Simulation summary

tetragonal W5RuIr4 (110) surface in #123, 7.8-Å-thick slab by hybrid DFT (HSE06) -> calculated band gap E_g 0.00 eV
monoclinic Sr3Cr2O8 in #5 by DFT (LDA) -> calculated band gap E_g 0.00 eV
Ga2SSeTe in Cc by sX-LDA -> calculated band gap E_g 2.16 eV
orthorhombic CrIr2 (001) surface in #63, 8.5-Å-thick slab by hybrid DFT (HSE06) -> calculated band gap E_g 0.00 eV
trigonal MgMn2O8 in #164, atomically thin sheet, 1-layer slab by HSE06+D3 -> calculated band gap E_g 3.16 eV
monoclinic BaCaWO3F4 in #9 by DFT (LDA) -> calculated band gap E_g 3.38 eV
tetragonal Mn2Co4Ga2C (101) surface in #139, 16.8-Å-thick slab by hybrid DFT (HSE06) -> calculated band gap E_g 0.00 eV
tetragonal Ta3Mo in #139 by r2SCAN+SOC -> calculated band gap E_g 0.00 eV